First-principles data

NbS3 (space group P21/c, no. 14), fluorine-for-sulfur substitution, 4e site (0.13, 0.07, 0.92)
functional: r²SCAN+rVV10 with HSE06 band edges
remark: further charges may be stable
number of unpaired electrons in the 0 charge state: 1
number of unpaired electrons in the -1 charge state: 0.00

ordered Mg0.25Cd0.75Se (space group P-43m, no. 215), selenium-on-cadmium antisite
functional: r²SCAN+rVV10 with HSE06 band edges
number of unpaired electrons in the +2 charge state: 0.00
number of unpaired electrons in the +1 charge state: 1
number of unpaired electrons in the 0 charge state: 0.00
number of unpaired electrons in the -1 charge state: 1
number of unpaired electrons in the -2 charge state: 0.00

Sc3GaTe6 (space group Cmc21), interstitial Sc
functional: r²SCAN+rVV10 with HSE06 band edges
remark: further charges may be stable
number of unpaired electrons in the +3 charge state: 0.00
number of unpaired electrons in the +2 charge state: 1
number of unpaired electrons in the +1 charge state: 0.00

alpha-V2O5 (space group Pmmn), O vacancy, site 4e at 0.25 0.1 0.49
functional: r²SCAN+rVV10 with HSE06 band edges
remark: further charges may be stable
number of unpaired electrons in the +2 charge state: 0.00
number of unpaired electrons in the +1 charge state: 1

rock salt MgS, nitrogen-for-sulfur substitution
functional: r²SCAN with HSE06 band edges
number of unpaired electrons in the +2 charge state: 1
number of unpaired electrons in the +1 charge state: 0.00
number of unpaired electrons in the 0 charge state: 1
number of unpaired electrons in the -1 charge state: 0.00

AgZnVO4 (space group I-4), Si on V's site
functional: r²SCAN with HSE06 band edges
remark: further charges may be stable
number of unpaired electrons in the 0 charge state: 1
number of unpaired electrons in the -1 charge state: 0.00

Sn3In4O12 (space group P1, no. 1), indium-on-tin antisite, 1a (0.26, 0.08, 0.54)
functional: r²SCAN with HSE06 band edges
number of unpaired electrons in the +1 charge state: 0.00
number of unpaired electrons in the 0 charge state: 1
number of unpaired electrons in the -1 charge state: 0.00

Ti2In2O7 (space group C2/m, no. 12), vacant titanium site
functional: r²SCAN with HSE06 band edges
remark: further charges may be stable
number of unpaired electrons in the +3 charge state: 1
number of unpaired electrons in the +2 charge state: 0.00
number of unpaired electrons in the +1 charge state: 1
number of unpaired electrons in the 0 charge state: 0.00
number of unpaired electrons in the -1 charge state: 1
number of unpaired electrons in the -2 charge state: 0.00